{"formula": "O vacancy with added F near the amorphous HfO2/amorphous InGaZn4O7 interface", "case": "within non-crystalline InGaZn4O7, 6.7 Å from interface no. 1", "xc": "r2SCAN", "remark": "one site in one model; shallow levels aren't counted", "stable charge across the gap of amorphous InGaZn4O7 [e]": 1}
{"formula": "interstitial H near the interface of amorphous Al2O3 on amorphous InGaZn4O7", "case": "2.1 Å into the amorphous InGaZn4O7 from interface 2, bonded to 1 O at charge +1, bonded to 1 O at charge -1", "xc": "TASK", "remark": "one site in one model; shallow levels aren't counted", "stable charge across the gap of amorphous InGaZn4O7 [e]": 1}